DFT results

When electrons as charge carriers in tetragonal Sr2GaTaO6 (strontium gallium tantalate) (space group I4/m) is calculated with HSE06+SOC, the Seebeck coefficient at 300 K (doping 1e+18 per cm³) is -576 μV/K, the Seebeck coefficient at 300 K (doping 1e+19 per cm³) is -380 μV/K, the Seebeck coefficient at 300 K (doping 1e+20 per cm³) is -204 μV/K and the Seebeck coefficient at 300 K (doping 1e+21 per cm³) is -84 μV/K.